Calculated properties

Crystal	Space group	System	Theory	Remark	Result
MgNi<sub>2</sub>Si<sub>2</sub> (102)	#139	spin-restricted	r2SCAN	-	surface energy σ 1.37 J m⁻²
CdGeIn<sub>2</sub>P<sub>4</sub>	#82	-	HISS	-	band gap calculated with HISS 1.64 eV; offset of the lowest direct gap above the band gap calculated with HISS 0.00 eV
Pd3IrTe4	P-3m1	-	r2SCAN	-	mass density 9.87 g/cc; energy above the convex hull of competing phases 111 meV/atom; energy of cohesion 3.83 eV/atom; density of states at the Fermi energy 0.48 per eV per atom
O<sub>24</sub>S<sub>2</sub>Se<sub>4</sub>Sn<sub>3</sub>	#2	-	r²SCAN+rVV10	-	electron band mass 0.61 m0
Sc4Ge3	I-43d	(310) surface	r2SCAN	-	surface energy σ 1.48 J m⁻²
GaGe<sub>4</sub>RbSe<sub>10</sub>	#2	-	r²SCAN+rVV10	-	magnetic moment per atom 0.00 Bohr magnetons per atom
Cs3K3Ba4Ta2O12	Cm	-	HSE06	-	theoretical direct gap E<sub>g</sub>^dir 4.16 eV
LaLiTe<sub>2</sub>	#166	-	r²SCAN+rVV10	-	mass density 5.30 g/cc; energy above the convex hull of competing phases 33 meV/atom; energy of cohesion 4.30 eV/atom
NaO<sub>6</sub>TaTe	#149	-	HSE06	-	theoretical band gap E<sub>g</sub> 4.13 eV
O<sub>12</sub>W<sub>6</sub>Zn (3-2-12)	#148	-	r2SCAN	-	electron work function 4.17 eV
BiGdO<sub>18</sub>TaV<sub>5</sub>	#1	-	r2SCAN	the magnetic order is undecided	maximum local magnetic moment 6.84 μ_B; μ<sub>0M</sub> 0.20 T; FM stabilisation energy against the most favourable competing order 0.0 meV per magnetic atom
O<sub>3</sub>PbZr (0001)	#148	-	r2SCAN	-	E<sub>vac</sub> − E<sub>VBM</sub> 5.07 eV
Al<sub>2</sub>AsBeInSe<sub>4</sub>	#1	-	r2SCAN	-	enthalpy of formation -0.83 eV/atom
B-O<sub>5</sub>V<sub>2</sub>	#15	-	r²SCAN+rVV10	-	modulus of elasticity in shear 71 GPa; E 182 GPa
AsAuS<sub>2</sub>Sr<sub>4</sub>	#139	-	r2SCAN	-	enthalpy of formation -1.72 eV/atom
BBe<sub>4</sub>C<sub>3</sub>GeNSi<sub>2</sub>	#160	-	HSE06 with spin-orbit coupling	-	theoretical band gap E<sub>g</sub> 0.78 eV